Calculated properties

Ni(PF₃)₄* → Ni(PF₃)₃* + PF₃* step on a mixed Al/Ni-terminated NiAl(110) slab carrying 11.0 co-adsorbed H per nm², A = 1.64 nm²; rev-vdW-DF2; stretched Ni-P bond length in the TS geometry (bond breaking) 3.50 angstrom; imaginary frequency of the transition state (magnitude, rigid slab) 34 cm-1; net atomic Bader charges summed over the adsorbate in the transition state -0.14 e; E_ZPE(TS) − E_ZPE(IS) -0.06 eV